Computed values

Within HSE06, Hf on Al's site next to Si on Al's site in theta-Al2O3 [C2/m] (charge +1, spin 1/2, on the Al site with 4 O at a mean 1.77 Å and the Al site with 6 O at a mean 1.93 Å, about Cs symmetry, nucleus: Al with 6 O at 1.81 to 2.00 Å, 3.05 Å from the atom with the most spin, mean of 2 alike) (remark: this charge is never the stable one) is found to have an aluminum-27 nuclear quadrupole coupling eQV_zz/h of -5.10 MHz, a η_Q of 0.58, an atomic spin population (Voronoi partitioning) of 0.010 electrons, a s-projected spin magnetization within the atom's PAW sphere of 0.007 electrons, a spin-up minus spin-down p occupation in the atom's PAW sphere of 0.003 electrons and a N_d↑ − N_d↓ in the atom's PAW sphere of 0.001 electrons.